Calculated properties

HLE17 gives P substituting for Se (next to 3 Mg and 1 Zn) in MgCd2ZnSe4 (P3m1) (1 in 16) (remark: doubtful: the moment doesn't fit the electron count, so bands are partly filled on this k-mesh) a M<sub>tot</sub> per cell of 0.820 μ_B and a largest local magnetic moment (spin contribution) of 0.292 μ_B.
r2SCAN predicts that an Al-on-Pt substitution (Al<sub>Pt</sub>) in CoO<sub>6</sub>PtSr<sub>3</sub> (R-3c, no. 167) (on 1 of 4 sublattice sites) has a M<sub>tot</sub> per cell of 13 μ_B and a largest local magnetic moment (spin contribution) of 2.721 μ_B.
r2SCAN gives a neutral vacant Te site (Va<sub>Te</sub>) (site 1 of 4) in RbSc<sub>5</sub>Te<sub>8</sub> (C2/m, no. 12) (periodic cell with 28 atoms) (remark: doubtful: the moment doesn't fit the electron count, so bands are partly filled on this k-mesh) a M<sub>tot</sub> per cell of 1.332 μ_B and a largest local magnetic moment (spin contribution) of 0.194 μ_B.
r2SCAN+rVV10 gives As substituting for Se (site 1 of 2) in Mo2VSe2Te4 (P3m1) (1 in 8) a M<sub>tot</sub> per cell of 5 μ_B and a largest local magnetic moment (spin contribution) of 1.431 μ_B.